First-principles data

When Ta on Ag's site in Ag2Ta4O11 (R-3c) (in equilibrium with the phases into which the crystal would decompose) is calculated with r²SCAN with HSE06 band edges (remark: further charges may be stable), the E_f(q = +3, EF = E_VBM) is -1.38 eV.